GGA-PBEsol predicts that a (110) slab of B20 PtGa (t_film = 10.4 Å) has an average DOS within approximately ±0.2 eV of the Fermi level of 0.369 states/eV per atom. GGA-PBEsol predicts that a (110) slab of monoclinic WMoN (space group P2/m) (t_film = 7.4 Å) has an average DOS within approximately ±0.2 eV of the Fermi level of 0.653 states/eV per atom. optB88-vdW gives tetragonal SrPd₂As₂ (space group I4/mmm) an average DOS within approximately ±0.2 eV of the Fermi level of 0.416 states/eV per atom. GGA-PBE gives a (001) slab of vaesite (nickel disulfide) (t_film = 11.0 Å) an average DOS within approximately ±0.2 eV of the Fermi level of 0.732 states/eV per atom. GGA-PBE predicts that a (101̄0) thin film of molybdenum phosphide (ca. 14 Å thick) has an average DOS within approximately ±0.2 eV of the Fermi level of 0.529 states/eV per atom. r²SCAN predicts that a (001) slab of cubic vanadium carbide (t_film = 22.6 Å) has an average DOS within approximately ±0.2 eV of the Fermi level of 0.547 states/eV per atom. GGA-PBEsol predicts that a (101̄0) slab of trigonal Co₂NiSi₆ (space group P3̄m1) (t_film = 13.2 Å) has an average DOS within approximately ±0.2 eV of the Fermi level of 0.381 states/eV per atom. GGA-PBE gives a (001) thin film of hafnium carbide (~12 Å thick, outermost Hf replaced by V) (remark: doubtful) an average DOS within approximately ±0.2 eV of the Fermi level of 0.246 states/eV per atom. GGA-PBE gives a (110) thin film of RuIr (~8 Å slab cut parallel to {100} of the cubic parent structure, with Ge occupying the outermost Ir sites) an average DOS within approximately ±0.2 eV of the Fermi level of 1.252 states/eV per atom. GGA-PBEsol gives BeCo (space group Pm-3m) an average DOS within approximately ±0.2 eV of the Fermi level of 0.930 states/eV per atom, a mean Fermi speed of 3.580 10⁵ m/s, a spin polarization around the Fermi energy of -51.13 % and a largest local magnetic moment (spin contribution) of 0.408 μB. GGA-PBE gives the (110) surface of CsCl-type SiRu (space group Pm-3m) (10.3 Å film) an average DOS within approximately ±0.2 eV of the Fermi level of 0.351 states/eV per atom. GGA-PBE gives a (001) slab of palladium (t_film = 5.9 Å) an average DOS within approximately ±0.2 eV of the Fermi level of 2.293 states/eV per atom. optB88-vdW predicts that a (110) slab of tetragonal ordered Ti₀.₅Zr₀.₅N (space group P4/mmm) (t_film = 8.8 Å) has an average DOS within approximately ±0.2 eV of the Fermi level of 0.448 states/eV per atom. GGA-PBEsol gives a (001) slab of orthorhombic ditungsten carbide (space group Pbcn) (t_film = 5.2 Å) (remark: doubtful) an average DOS within approximately ±0.2 eV of the Fermi level of 0.361 states/eV per atom. GGA-PBEsol predicts that ε-Cu₃Sn (space group Pmmn) has an average DOS within approximately ±0.2 eV of the Fermi level of 0.265 states/eV per atom. LDA gives orthorhombic FeCoSeTe (space group Pmm2) an average DOS within approximately ±0.2 eV of the Fermi level of 0.549 states/eV per atom and a mean Fermi speed of 3.223 10⁵ m/s. rVV10 predicts that trigonal ZnPbNP (space group P3m1) has an average DOS within approximately ±0.2 eV of the Fermi level of 0.350 states/eV per atom and a mean Fermi speed of 3.535 10⁵ m/s. GGA-PBEsol gives a (111) thin film of PtNi₃ (~8 Å thick, outermost Pt replaced by Ge) an average DOS within approximately ±0.2 eV of the Fermi level of 1.585 states/eV per atom, a spin polarization around the Fermi energy of -56.31 % and a largest local magnetic moment (spin contribution) of 0.476 μB. r2SCAN+SOC predicts that a (110) slab of tetragonal SrCu₂Sb₂ (space group P4/nmm) (t_film = 4.5 Å) has an average DOS within approximately ±0.2 eV of the Fermi level of 0.379 states/eV per atom. GGA-PBEsol gives a (010) slab of orthorhombic RbCuBr₃ (space group Pbcn) (t_film = 18.3 Å) (remark: not the ground state; doubtful) an average DOS within approximately ±0.2 eV of the Fermi level of 0.396 states/eV per atom. r2SCAN+rVV10 predicts that PdNiInSb (space group Pmn21) has an average DOS within approximately ±0.2 eV of the Fermi level of 0.334 states/eV per atom. LDA gives a (001) thin film of MoPt (thickness ≈ 10 Å, indexed as {10-10} in the underlying hexagonal cell, Ag substituted for the outermost Pt) an average DOS within approximately ±0.2 eV of the Fermi level of 1.075 states/eV per atom. r²SCAN gives a (112̄0) slab of hexagonal ordered Ta₀.₅Nb₀.₅C (space group P6̄m2) (t_film = 6.1 Å) an average DOS within approximately ±0.2 eV of the Fermi level of 0.398 states/eV per atom. r²SCAN predicts that the (110) surface of ThS (space group Fm-3m) (6.0 Å film) (remark: doubtful) has an average DOS within approximately ±0.2 eV of the Fermi level of 1.023 states/eV per atom.